Relaxed structures from a DFT study of interstitial H in amorphous In2O3 (in cells of 150 atoms)

They can include metastable forms and reference structures, such as a clean host or a free molecule. Learned potentials proposed many of the starting structures, and made any amorphous part.

A periodic cell (1 H, 60 In and 90 O atoms, charge +1), relaxed in r2SCAN:
151
Lattice="12.4862 0 0 0 12.4862 0 0 0 12.4862" pbc="T T T"
In 11.479 6.554 0.012
O 8.145 3.744 0.273
O 0.457 0.729 0.361
O 3.772 3.182 0.542
In 5.902 3.602 0.518
In 2.604 1.377 0.638
In 12.236 2.823 0.585
O 4.49 8.223 0.574
In 2.342 7.913 0.742
O 4.49 0.156 0.818
O 2.352 10.338 0.755
In 4.508 10.446 0.921
In 8.039 9.082 0.976
O 8.532 0.867 1.119
O 12.399 5.029 1.116
In 8.23 5.801 1.082
O 6.6 10.731 1.19
O 11.682 10.664 1.184
In 10.075 11.943 1.249
O 0.278 8.031 1.316
In 2.331 4.721 1.448
O 9.57 7.562 1.448
In 6.424 0.583 1.53
O 6.168 5.389 1.656
O 1.436 2.873 1.883
In 0.9 11.64 1.873
In 8.862 2.794 2.048
In 5.124 7.058 2.214
O 6.506 2.598 2.327
O 2.877 6.595 2.33
O 11.019 2.765 2.365
O 8.942 10.448 2.353
O 2.381 0.453 2.617
O 9.335 4.946 2.692
O 6.952 8.227 2.781
O 10.874 0.111 3.141
In 11.732 4.682 3.07
O 4.465 10.256 3.071
O 3.503 4.116 3.182
In 9.97 7.387 3.437
In 0.415 8.501 3.45
In 6.814 10.406 3.416
O 6.125 12.466 3.543
O 0.848 10.576 3.659
In 3.965 12.205 3.823
In 2.058 2.504 3.87
In 5.334 3.53 3.864
O 11.881 6.617 3.895
O 8.855 2.269 4.149
In 10.111 10.941 4.098
O 1.064 4.43 4.298
O 4.698 7.153 4.262
O 10.937 9.041 4.299
In 11.024 1.861 4.408
In 2.9 5.84 4.465
O 6.708 5.043 4.563
O 2.083 8.066 4.642
O 3.768 1.583 4.728
In 8.751 4.448 4.732
In 6.75 7.3 4.815
In 3.97 9.116 4.811
O 0.596 1.346 4.938
O 8.798 6.665 4.927
O 10.866 4.093 4.988
O 8.246 11.389 4.964
In 7.415 0.911 5.093
O 6.178 9.4 5.204
O 6.182 2.56 5.482
In 0.959 11.534 5.493
O 3.259 11.089 5.57
O 4.155 4.513 5.75
O 11.108 11.316 5.93
In 12.338 5.35 5.992
O 1.893 6.053 6.381
In 10.976 9.12 6.515
In 6.17 4.558 6.629
O 8.898 8.911 6.633
O 0.553 9.704 6.629
O 6.161 12.366 6.622
In 4.633 1.566 6.7
O 10.996 1.831 6.673
In 7.358 10.356 6.724
O 8.507 1.339 6.949
O 8.445 4.562 6.905
O 6.712 6.814 6.888
O 11.177 6.936 6.914
In 1.821 8.082 6.874
O 3.841 8.6 6.93
In 0.584 1.93 7.089
In 8.902 6.816 7.075
In 10.099 12.471 7.291
O 2.784 2.4 7.43
O 1.145 12.396 7.383
O 0.488 3.997 7.489
In 2.912 4.533 7.478
In 3.996 10.796 7.622
In 9.546 3.001 7.81
O 6.075 2.591 8.036
In 5.244 7.546 8.234
O 5.846 9.876 8.204
O 4.945 5.233 8.274
O 8.515 11.357 8.297
In 7.105 0.722 8.419
O 4.281 0.213 8.491
In 0.386 10.764 8.592
O 0.937 7.722 8.675
O 11.1 9.464 8.69
O 2.438 10.385 8.936
H 8.058 5.19 9.132
O 9.427 6.868 9.055
O 11.122 12.153 9.07
O 10.638 3.998 9.243
In 11.453 7.337 9.2
In 2.617 1.257 9.254
O 0.569 1.785 9.378
O 2.268 4.831 9.445
In 5.807 3.833 9.634
O 8.498 2.092 9.676
In 0.225 3.965 9.706
O 3.934 7.487 9.899
O 6.577 7.883 9.924
In 9.792 10.623 9.899
O 7.667 4.864 9.956
O 4.203 2.454 10.221
In 1.969 6.837 10.22
In 6.456 10.063 10.203
O 6.82 12.225 10.295
O 12.399 5.969 10.592
In 8.543 7.426 10.776
O 0.366 11.068 10.774
In 11.928 0.6 10.863
In 9.388 3.882 10.928
In 2.52 10.577 10.995
In 4.941 0.464 11.086
O 8.356 9.614 11.146
O 2.801 0.293 11.162
In 3.153 4.048 11.177
O 10.887 8.239 11.25
O 4.694 10.631 11.23
In 8.36 0.977 11.421
O 5.243 4.879 11.37
In 5.278 7.007 11.415
O 1.605 8.603 11.38
O 1.187 3.308 11.562
O 9.964 12.032 11.563
O 10.698 2.302 11.703
O 9.614 5.795 11.855
O 6.405 1.701 12.051
In 12.284 9.499 12.114
O 2.665 5.967 12.17
O 7.216 7.356 12.458

A periodic cell (1 H, 60 In and 90 O atoms, charge +1), relaxed in HSE06:
151
Lattice="12.4862 0 0 0 12.4862 0 0 0 12.4862" pbc="T T T"
O 8.164 3.738 0.278
O 0.504 0.743 0.35
O 3.784 3.183 0.53
In 5.919 3.609 0.506
In 2.629 1.377 0.644
In 12.265 2.826 0.585
O 4.491 8.201 0.58
In 2.351 7.881 0.735
O 2.376 10.349 0.738
O 4.514 0.152 0.816
In 4.514 10.441 0.928
In 8.011 9.058 1.032
O 8.527 0.866 1.122
O 12.38 5.026 1.111
In 8.246 5.795 1.074
O 11.707 10.708 1.146
O 6.594 10.71 1.223
O 0.313 8.05 1.328
In 10.064 11.93 1.256
In 2.374 4.703 1.458
O 9.521 7.553 1.493
In 6.425 0.6 1.552
O 6.181 5.404 1.629
In 0.936 11.628 1.847
O 1.46 2.881 1.881
In 8.881 2.79 2.049
In 5.128 7.049 2.221
O 6.498 2.613 2.317
O 2.9 6.568 2.327
O 8.953 10.438 2.341
O 11.035 2.771 2.367
O 2.397 0.443 2.601
O 9.319 4.923 2.692
O 6.915 8.238 2.805
In 11.737 4.69 3.065
O 4.451 10.264 3.084
O 10.806 0.117 3.159
O 3.519 4.092 3.2
In 6.777 10.417 3.435
In 9.972 7.394 3.459
In 0.409 8.508 3.452
O 6.105 12.479 3.55
O 0.831 10.587 3.647
In 3.948 12.199 3.843
In 2.054 2.506 3.874
In 5.358 3.547 3.855
O 11.872 6.626 3.876
In 10.079 10.94 4.106
O 8.846 2.285 4.15
O 1.068 4.444 4.281
O 4.693 7.155 4.26
O 10.93 9.05 4.305
In 11.017 1.871 4.401
In 2.9 5.833 4.466
O 6.71 5.042 4.575
O 2.077 8.071 4.635
In 8.756 4.462 4.728
O 3.712 1.544 4.769
In 6.736 7.307 4.83
In 3.964 9.108 4.818
O 0.577 1.377 4.925
O 8.78 6.678 4.929
O 8.21 11.382 4.943
O 10.869 4.11 4.978
In 7.41 0.921 5.105
O 6.167 9.401 5.217
O 6.148 2.553 5.474
In 0.929 11.504 5.485
O 3.25 11.059 5.575
O 4.148 4.538 5.758
O 11.068 11.301 5.938
In 12.335 5.341 5.993
O 1.877 6.05 6.371
In 10.958 9.125 6.527
In 6.164 4.554 6.622
O 0.534 9.688 6.633
O 6.191 12.384 6.636
In 4.62 1.561 6.705
O 11.001 1.842 6.675
O 8.888 8.915 6.654
In 7.353 10.371 6.727
O 8.526 1.353 6.947
O 8.449 4.562 6.895
O 6.708 6.817 6.892
O 11.168 6.935 6.91
In 1.807 8.073 6.864
O 3.825 8.584 6.941
In 0.592 1.924 7.082
In 8.893 6.823 7.081
In 10.119 0.006 7.301
O 1.079 12.379 7.34
O 2.778 2.419 7.443
O 0.479 3.989 7.483
In 2.908 4.541 7.473
In 3.971 10.782 7.624
In 9.552 3.012 7.806
O 6.07 2.589 8.038
In 5.242 7.543 8.239
O 5.833 9.888 8.201
O 4.956 5.229 8.261
O 8.527 11.379 8.283
O 4.223 0.215 8.422
In 7.127 0.743 8.413
In 0.382 10.771 8.596
O 0.941 7.706 8.666
O 11.103 9.472 8.706
O 2.425 10.399 8.945
O 9.429 6.879 9.059
O 11.125 12.161 9.082
H 8.058 5.184 9.152
In 11.457 7.345 9.191
In 2.642 1.29 9.271
O 10.642 3.97 9.252
O 0.595 1.768 9.376
O 2.278 4.833 9.437
In 5.796 3.843 9.621
O 8.52 2.064 9.687
In 0.233 3.953 9.692
O 3.946 7.451 9.906
O 6.574 7.886 9.925
In 9.785 10.652 9.883
O 7.675 4.81 9.953
O 4.219 2.462 10.231
In 1.974 6.838 10.211
In 6.453 10.068 10.191
O 6.797 12.237 10.274
O 12.404 5.961 10.556
In 8.559 7.458 10.777
O 0.373 11.065 10.777
In 11.941 0.602 10.872
In 9.402 3.868 10.934
In 2.527 10.586 10.997
In 4.956 0.463 11.117
O 8.361 9.625 11.091
O 2.838 0.298 11.159
In 3.151 4.053 11.174
O 4.705 10.62 11.24
O 10.922 8.215 11.274
In 8.345 0.962 11.424
O 5.244 4.883 11.366
In 5.298 7.008 11.415
O 1.623 8.597 11.386
O 1.191 3.318 11.543
O 9.951 12.043 11.569
O 10.743 2.313 11.705
O 9.616 5.796 11.848
O 6.413 1.696 12.065
In 12.303 9.49 12.119
O 2.638 5.947 12.176
O 7.237 7.369 12.448
In 11.504 6.515 12.451

A periodic cell (60 In and 90 O atoms), relaxed in r2SCAN:
150
Lattice="12.4862 0 0 0 12.4862 0 0 0 12.4862" pbc="T T T"
In 11.411 6.61 0.03
O 8.156 3.724 0.306
O 0.48 0.746 0.361
O 3.792 3.165 0.528
In 5.934 3.578 0.495
In 2.614 1.376 0.625
In 12.244 2.847 0.57
O 4.481 8.23 0.611
O 4.506 0.154 0.793
In 2.35 7.893 0.787
In 8.079 9.035 0.832
O 2.346 10.376 0.752
In 4.506 10.453 0.918
O 8.544 0.833 1.112
O 12.373 5.056 1.095
In 8.233 5.772 1.104
O 6.608 10.698 1.175
O 11.719 10.682 1.22
In 10.072 11.898 1.257
In 2.39 4.695 1.443
O 9.61 7.522 1.418
O 0.317 8.053 1.368
In 6.437 0.555 1.52
O 6.161 5.3 1.757
O 1.437 2.891 1.888
In 0.919 11.672 1.898
In 8.892 2.759 2.044
In 5.181 7.044 2.213
O 6.531 2.559 2.31
O 2.918 6.553 2.341
O 8.96 10.373 2.327
O 11.043 2.755 2.362
O 2.417 0.474 2.613
O 9.358 4.934 2.691
O 7.005 8.181 2.754
O 10.858 0.101 3.15
In 11.775 4.678 3.063
O 4.462 10.236 3.061
O 3.531 4.066 3.197
In 9.982 7.39 3.425
In 6.853 10.363 3.366
In 0.434 8.511 3.482
O 6.13 12.431 3.528
O 0.885 10.589 3.674
In 5.42 3.605 3.797
In 3.981 12.179 3.841
In 2.082 2.492 3.877
O 11.891 6.612 3.908
O 8.864 2.259 4.146
In 10.108 10.928 4.106
O 1.1 4.436 4.307
O 4.733 7.138 4.259
O 10.957 9.039 4.292
In 11.028 1.851 4.42
In 2.92 5.827 4.478
O 6.748 5.053 4.585
O 2.106 8.047 4.646
In 8.794 4.444 4.72
O 3.704 1.5 4.8
In 6.791 7.302 4.826
In 3.99 9.094 4.806
O 0.594 1.346 4.939
O 8.834 6.651 4.925
O 8.24 11.377 4.937
O 10.908 4.071 4.972
In 7.407 0.899 5.08
O 6.196 9.391 5.175
O 6.16 2.55 5.43
In 0.964 11.534 5.507
O 3.272 11.05 5.579
O 4.172 4.528 5.764
O 11.101 11.31 5.941
In 12.347 5.354 5.999
O 1.902 6.061 6.403
O 8.894 8.878 6.543
In 10.971 9.095 6.519
In 6.194 4.542 6.639
O 0.555 9.692 6.613
O 6.157 12.348 6.612
In 4.639 1.584 6.699
O 10.99 1.82 6.696
In 7.381 10.334 6.712
O 8.506 1.311 6.938
O 8.475 4.542 6.855
O 6.723 6.799 6.894
O 11.169 6.909 6.938
In 1.831 8.087 6.902
O 3.856 8.581 6.922
In 0.58 1.935 7.095
In 8.911 6.765 7.103
In 10.106 12.453 7.334
O 2.786 2.412 7.443
O 1.143 12.401 7.388
O 0.492 3.997 7.488
In 2.93 4.54 7.493
In 4.033 10.798 7.612
In 9.518 2.999 7.824
O 6.1 2.604 8.015
In 5.209 7.499 8.217
O 5.868 9.861 8.198
O 4.953 5.22 8.288
O 8.528 11.31 8.309
In 7.101 0.698 8.402
O 4.296 0.219 8.49
In 0.395 10.766 8.595
O 0.91 7.751 8.691
O 11.126 9.492 8.663
O 2.458 10.379 8.906
O 9.391 7.222 9.038
O 11.117 12.123 9.11
O 10.643 3.994 9.237
In 2.635 1.274 9.254
In 11.428 7.398 9.273
O 0.58 1.786 9.387
O 2.252 4.829 9.449
In 5.923 3.864 9.646
O 8.517 2.027 9.659
In 0.217 3.967 9.708
O 3.851 7.467 9.849
O 6.439 7.842 9.946
In 9.788 10.499 9.944
O 7.723 4.837 9.965
O 4.259 2.465 10.199
In 1.91 6.827 10.235
In 6.475 10.028 10.202
O 6.815 12.21 10.275
O 12.374 5.973 10.607
In 8.188 6.838 10.591
O 0.425 11.083 10.772
In 11.931 0.584 10.866
In 9.353 3.829 10.9
In 2.559 10.575 10.969
O 2.828 0.302 11.147
In 4.96 0.469 11.067
In 3.188 4.037 11.148
O 8.3 9.608 11.183
O 4.705 10.608 11.225
O 11.01 8.33 11.28
In 8.375 0.903 11.402
O 5.233 4.883 11.388
In 5.108 7 11.432
O 1.678 8.602 11.411
O 1.214 3.323 11.565
O 9.983 11.979 11.577
O 10.708 2.283 11.695
O 9.615 5.746 11.843
O 6.439 1.678 12.039
O 2.729 5.977 12.169
In 12.391 9.541 12.164
O 7.152 7.246 12.453

A periodic cell (60 In and 90 O atoms), relaxed in HSE06:
150
Lattice="12.4862 0 0 0 12.4862 0 0 0 12.4862" pbc="T T T"
O 8.17 3.714 0.308
O 0.526 0.766 0.356
O 3.813 3.151 0.514
In 5.959 3.579 0.475
In 2.635 1.368 0.627
In 12.271 2.863 0.568
O 4.473 8.204 0.62
O 2.366 10.419 0.727
O 4.526 0.149 0.79
In 2.357 7.83 0.788
In 8.071 9.031 0.831
In 4.506 10.447 0.924
O 8.538 0.832 1.112
O 12.299 5.053 1.081
In 8.241 5.765 1.095
O 6.598 10.68 1.198
O 11.741 10.732 1.183
In 10.062 11.893 1.262
O 9.577 7.51 1.432
O 0.373 8.093 1.404
In 6.438 0.563 1.538
In 2.491 4.659 1.468
O 6.162 5.306 1.739
O 1.46 2.917 1.887
In 0.955 11.666 1.877
In 8.912 2.757 2.044
In 5.197 7.047 2.224
O 6.535 2.567 2.291
O 8.967 10.363 2.308
O 11.059 2.761 2.368
O 2.954 6.513 2.353
O 2.433 0.475 2.604
O 9.329 4.91 2.688
O 6.985 8.19 2.763
In 11.794 4.686 3.059
O 4.446 10.24 3.071
O 10.789 0.109 3.167
O 3.562 4.021 3.229
In 9.989 7.401 3.423
In 6.832 10.365 3.37
In 0.434 8.525 3.498
O 6.114 12.438 3.531
O 0.868 10.611 3.67
In 5.467 3.621 3.771
In 2.08 2.485 3.883
O 11.884 6.623 3.885
In 3.97 12.168 3.86
O 8.856 2.276 4.149
In 10.081 10.926 4.111
O 1.113 4.449 4.295
O 4.736 7.145 4.261
O 10.949 9.048 4.294
In 11.021 1.863 4.411
In 2.925 5.822 4.489
O 6.754 5.054 4.597
O 2.106 8.054 4.648
In 8.805 4.462 4.715
In 6.786 7.313 4.836
In 3.992 9.087 4.82
O 0.574 1.377 4.929
O 3.636 1.444 4.852
O 8.824 6.674 4.913
O 8.212 11.372 4.916
O 10.914 4.092 4.959
In 7.404 0.907 5.088
O 6.194 9.394 5.181
O 6.122 2.541 5.412
In 0.94 11.511 5.507
O 3.271 11.017 5.589
O 4.162 4.567 5.782
O 11.063 11.294 5.95
In 12.343 5.352 6.001
O 1.882 6.062 6.4
In 10.954 9.104 6.532
In 6.185 4.542 6.629
O 8.886 8.889 6.576
O 0.536 9.681 6.623
O 6.191 12.367 6.622
In 4.624 1.58 6.7
O 10.994 1.827 6.692
In 7.374 10.352 6.714
O 8.482 4.547 6.843
O 8.523 1.325 6.938
O 6.724 6.801 6.895
O 11.167 6.92 6.921
In 1.817 8.082 6.899
O 3.842 8.562 6.941
In 0.585 1.933 7.088
In 8.912 6.777 7.093
In 10.122 12.471 7.341
O 1.082 12.387 7.355
O 2.78 2.435 7.453
O 0.477 3.991 7.483
In 2.924 4.551 7.492
In 4.007 10.784 7.621
In 9.527 3.01 7.81
O 6.094 2.61 8.006
In 5.207 7.489 8.221
O 5.857 9.879 8.198
O 4.966 5.223 8.28
O 8.536 11.333 8.3
O 4.243 0.224 8.422
In 7.117 0.722 8.394
In 0.386 10.773 8.607
O 0.912 7.75 8.694
O 11.114 9.501 8.688
O 2.442 10.397 8.923
O 9.408 7.162 9.037
O 11.118 12.134 9.12
O 10.644 3.951 9.245
In 2.655 1.303 9.263
In 11.431 7.413 9.274
O 0.603 1.771 9.381
O 2.258 4.837 9.443
In 5.904 3.87 9.632
O 8.527 2.008 9.673
In 0.221 3.958 9.694
O 3.864 7.431 9.864
O 6.447 7.841 9.937
In 9.772 10.546 9.936
O 7.711 4.795 9.982
O 4.27 2.473 10.204
In 1.911 6.829 10.233
In 6.468 10.034 10.194
O 6.786 12.225 10.25
O 12.376 5.963 10.572
In 8.174 6.788 10.564
O 0.424 11.078 10.781
In 11.945 0.591 10.876
In 9.359 3.8 10.9
In 2.56 10.586 10.979
O 2.859 0.311 11.137
In 4.969 0.469 11.093
In 3.179 4.04 11.144
O 8.29 9.661 11.18
O 4.711 10.595 11.234
O 11.057 8.298 11.31
In 8.351 0.885 11.402
O 5.225 4.886 11.387
In 5.13 7.003 11.435
O 1.703 8.591 11.432
O 1.217 3.327 11.54
O 9.972 12 11.582
O 10.753 2.293 11.697
O 9.596 5.73 11.825
O 6.443 1.67 12.049
O 2.701 5.941 12.188
In 12.417 9.527 12.183
O 7.168 7.244 12.433
In 11.401 6.566 12.469

A periodic cell (1 H, 60 In and 90 O atoms, charge +1), relaxed in r2SCAN:
151
Lattice="12.4862 0 0 0 12.4862 0 0 0 12.4862" pbc="T T T"
In 11.45 6.541 0.003
O 8.111 3.731 0.307
O 0.453 0.729 0.362
O 3.756 3.167 0.53
In 2.586 1.359 0.644
In 12.237 2.833 0.566
In 5.88 3.581 0.575
O 4.482 8.209 0.558
In 2.342 7.896 0.737
O 2.325 10.327 0.753
O 4.438 0.113 0.894
In 8.02 9.066 0.941
In 4.493 10.422 0.933
O 12.389 5.027 1.11
In 8.218 5.789 1.087
O 8.523 0.834 1.191
O 11.673 10.641 1.174
O 6.596 10.722 1.194
In 10.054 11.894 1.239
O 0.287 8.011 1.329
In 2.348 4.707 1.421
O 9.559 7.555 1.424
In 6.386 0.568 1.621
O 6.159 5.367 1.711
O 1.428 2.882 1.879
In 0.858 11.648 1.902
In 8.858 2.775 2.061
In 5.129 7.064 2.206
O 2.878 6.575 2.32
O 6.515 2.598 2.384
O 11.037 2.758 2.369
O 8.937 10.407 2.381
O 2.357 0.455 2.631
O 9.369 4.934 2.67
O 6.943 8.226 2.767
O 10.972 0.043 3.091
In 11.732 4.673 3.072
O 4.456 10.23 3.073
O 3.507 4.107 3.194
In 9.987 7.44 3.406
In 6.835 10.4 3.419
In 0.448 8.476 3.45
O 6.132 12.438 3.613
O 0.918 10.537 3.662
In 2.098 2.496 3.845
In 3.959 12.189 3.809
In 5.359 3.574 3.89
O 11.873 6.602 3.899
In 10.131 10.937 4.112
O 8.913 2.258 4.153
In 11.098 1.79 4.321
O 1.056 4.426 4.309
O 4.7 7.158 4.254
O 10.986 9.05 4.291
In 2.913 5.823 4.48
O 6.738 5.069 4.581
O 3.801 1.573 4.728
In 8.76 4.497 4.684
O 2.083 7.989 4.677
In 6.751 7.317 4.814
In 3.972 9.104 4.817
O 0.686 1.311 4.888
O 8.808 6.72 4.883
O 8.307 11.449 4.996
O 10.836 4.087 5.063
In 7.498 0.959 5.156
O 6.2 9.424 5.21
O 6.23 2.577 5.472
In 0.986 11.516 5.492
O 3.28 11.067 5.565
O 4.254 4.564 5.747
O 11.137 11.308 5.943
In 12.367 5.403 5.961
O 11.12 1.676 6.483
O 1.924 5.963 6.457
In 11.01 9.146 6.52
O 8.922 8.974 6.612
O 0.599 9.696 6.642
In 4.652 1.562 6.678
In 6.277 4.537 6.67
In 7.367 10.414 6.74
O 6.295 12.437 6.678
O 8.554 4.647 6.875
O 6.743 6.833 6.884
O 11.207 6.975 6.893
In 1.829 8.037 6.895
O 3.846 8.571 6.931
In 0.665 1.935 7.031
In 8.931 6.88 7.037
O 8.656 1.536 7.084
In 10.107 0.009 7.298
O 2.758 2.495 7.41
In 10.084 3.275 7.389
O 1.184 12.397 7.376
O 12.477 3.919 7.468
In 3.154 4.585 7.54
In 3.969 10.767 7.627
O 6.033 2.634 7.983
In 5.27 7.536 8.232
O 5.843 9.892 8.195
O 5.074 5.21 8.344
O 8.531 11.409 8.323
O 4.213 0.227 8.357
In 7.194 0.857 8.45
In 0.398 10.794 8.596
O 0.939 7.704 8.684
O 11.124 9.501 8.695
O 9.452 6.974 9.018
O 2.437 10.367 8.958
H 8.156 5.209 9.078
O 11.122 12.18 9.086
In 2.637 1.273 9.238
In 11.462 7.384 9.227
O 10.566 3.843 9.303
O 0.591 1.785 9.354
O 2.225 4.773 9.397
In 6.03 3.724 9.716
In 0.175 3.936 9.711
O 7.706 5.083 9.928
O 3.909 7.409 9.856
O 6.52 7.911 9.944
In 9.788 10.617 9.909
O 7.983 2.317 10.002
O 4.269 2.415 10.208
In 1.948 6.789 10.221
In 6.452 10.082 10.201
O 6.786 12.242 10.284
O 12.382 5.94 10.581
In 8.453 7.325 10.729
O 0.363 11.074 10.782
In 11.925 0.612 10.863
In 9.303 3.846 10.928
In 2.513 10.58 11.011
In 3.195 4.01 11.125
O 8.348 9.573 11.14
O 2.804 0.299 11.153
In 4.932 0.446 11.151
O 4.687 10.636 11.243
O 10.925 8.236 11.256
O 5.294 4.82 11.371
In 5.229 6.957 11.4
O 1.619 8.574 11.373
In 8.265 0.944 11.514
O 1.204 3.307 11.553
O 9.9 12.036 11.564
O 10.684 2.283 11.715
O 9.595 5.768 11.852
O 2.726 5.939 12.139
In 12.316 9.485 12.121
O 6.331 1.625 12.216
O 7.178 7.312 12.457

A periodic cell (1 H, 60 In and 90 O atoms, charge +1), relaxed in HSE06:
151
Lattice="12.4862 0 0 0 12.4862 0 0 0 12.4862" pbc="T T T"
O 8.13 3.723 0.309
O 0.504 0.744 0.356
O 3.772 3.166 0.52
In 2.612 1.36 0.648
In 12.265 2.84 0.568
In 5.9 3.586 0.561
O 4.479 8.189 0.569
In 2.352 7.858 0.736
O 2.348 10.348 0.736
O 4.457 0.108 0.885
In 4.499 10.419 0.94
In 7.996 9.043 0.975
O 12.352 5.026 1.1
In 8.231 5.781 1.075
O 11.7 10.693 1.142
O 8.515 0.835 1.196
O 6.59 10.7 1.216
In 10.04 11.883 1.252
In 2.406 4.688 1.436
O 0.334 8.043 1.356
O 9.514 7.544 1.456
In 6.381 0.586 1.636
O 6.17 5.378 1.683
O 1.453 2.898 1.877
In 0.908 11.633 1.872
In 8.874 2.772 2.064
In 5.138 7.057 2.215
O 2.909 6.547 2.321
O 6.505 2.612 2.374
O 11.052 2.766 2.375
O 8.94 10.394 2.372
O 2.377 0.452 2.621
O 9.351 4.911 2.668
O 6.913 8.234 2.784
O 10.885 0.054 3.119
In 11.737 4.683 3.067
O 4.441 10.239 3.084
O 3.525 4.082 3.215
In 9.99 7.447 3.418
In 6.809 10.408 3.428
In 0.442 8.49 3.461
O 6.113 12.445 3.61
O 0.893 10.557 3.654
In 2.095 2.496 3.848
In 3.947 12.182 3.833
In 5.38 3.584 3.887
O 11.862 6.612 3.881
In 10.097 10.934 4.125
O 8.9 2.275 4.158
In 11.088 1.799 4.32
O 1.062 4.446 4.294
O 4.7 7.16 4.256
O 10.975 9.059 4.296
In 2.913 5.819 4.481
O 6.743 5.066 4.592
In 8.768 4.514 4.681
O 2.081 7.998 4.672
O 3.758 1.54 4.763
In 6.742 7.325 4.825
In 3.973 9.097 4.824
O 0.668 1.343 4.877
O 8.794 6.737 4.881
O 8.264 11.44 4.974
O 10.84 4.107 5.052
In 7.497 0.967 5.167
O 6.194 9.425 5.217
O 6.205 2.569 5.469
In 0.957 11.49 5.489
O 3.27 11.039 5.571
O 4.25 4.583 5.753
In 12.365 5.396 5.961
O 11.094 11.296 5.955
O 1.914 5.968 6.448
O 11.119 1.691 6.482
In 10.993 9.15 6.533
O 8.912 8.976 6.633
O 0.578 9.682 6.646
In 4.649 1.568 6.682
In 6.27 4.54 6.661
In 7.365 10.427 6.743
O 6.316 12.456 6.693
O 8.561 4.651 6.863
O 6.739 6.835 6.887
O 11.201 6.978 6.887
In 1.818 8.035 6.888
O 3.834 8.561 6.942
In 0.669 1.929 7.024
In 8.926 6.885 7.039
O 8.671 1.537 7.088
In 10.129 0.027 7.318
O 1.114 12.38 7.338
O 2.753 2.509 7.417
In 10.077 3.275 7.39
O 0 3.912 7.46
In 3.145 4.591 7.533
In 3.954 10.761 7.627
O 6.043 2.638 7.988
In 5.261 7.528 8.233
O 5.833 9.907 8.193
O 4.168 0.232 8.307
O 5.073 5.206 8.325
O 8.543 11.427 8.316
In 7.212 0.872 8.452
In 0.393 10.798 8.605
O 0.942 7.7 8.681
O 11.123 9.512 8.713
O 9.458 6.978 9.018
O 2.429 10.391 8.963
H 8.161 5.178 9.071
O 11.123 12.189 9.11
In 11.465 7.397 9.223
In 2.663 1.305 9.251
O 0.618 1.771 9.349
O 10.573 3.812 9.299
O 2.236 4.777 9.393
In 6.011 3.745 9.7
In 0.183 3.923 9.694
O 7.712 5.051 9.916
O 3.915 7.373 9.863
O 6.506 7.909 9.938
In 9.779 10.642 9.905
O 8.008 2.288 10.019
O 4.279 2.428 10.214
In 1.948 6.79 10.216
In 6.448 10.082 10.19
O 6.767 12.245 10.272
O 12.385 5.928 10.541
In 8.44 7.327 10.713
O 0.374 11.07 10.788
In 11.947 0.615 10.875
In 9.314 3.823 10.924
In 2.521 10.587 11.011
O 2.836 0.304 11.145
In 3.189 4.016 11.124
O 8.349 9.565 11.094
In 4.943 0.441 11.171
O 10.98 8.211 11.281
O 4.696 10.622 11.251
O 5.293 4.825 11.368
In 5.238 6.961 11.402
O 1.643 8.569 11.386
In 8.247 0.921 11.523
O 1.207 3.314 11.532
O 9.877 12.035 11.58
O 10.737 2.289 11.712
O 9.586 5.764 11.833
O 2.698 5.919 12.148
In 12.342 9.478 12.139
O 6.333 1.621 12.225
In 11.46 6.496 12.434
O 7.189 7.317 12.443
